Computed values

Compound; Theory; Minimum Ru-Ru distance [angstrom]
(33-67)[1-100] STGB in hcp Ru; r2SCAN; 2.30